DFT results

diamond (carbon), point defect Os_{C}, charge state +1, S = 1/2, approximately D2d symmetry
functional: PBEsol on HSE06 geometries
remark: not a gapped ground state in this method
total spin population on the C atoms: 0.54 electrons
total spin population on the Os atoms: 0.46 electrons

4H-silicon carbide, C self-interstitial complexed with a vanadium dopant on a Si site, polytype: 4H, site: Si (k), charge: 0, electron spin: 1/2, symmetry: ~Cs
functional: r2SCAN on HSE06 geometries
total spin population on the C atoms: 0.25 electrons
total spin population on the Si atoms: 0.14 electrons
total spin population on the V atoms: 0.61 electrons